Calculated properties

Task: estimate the r²SCAN result for Al₂Ir₂CoFeZr₂ [No. 115].
Answer: resistivity times mean free path along worst axis 44.2 ×10⁻¹⁶ Ω m²

Q: What does r²SCAN give for MnCuNaSe₂S [No. 63]?
A: The electrons per atom (filled shells, S 3p) is 4.9 and the band centre from the Fermi level (filled shells, S 3p) is -3.56 eV.

Q: What does r²SCAN give for Pt₄RhTa₅ [No. 123]?
A: The reflectance (450 nm) is 56 %, the reflectance (550 nm) is 60 %, the reflectance (633 nm) is 61 % and the reflectance (650 nm) is 61 %.

Task: estimate the HSE result for Ni₂SrTeO₆ [No. 146].
Answer: theoretical band gap 3.58 eV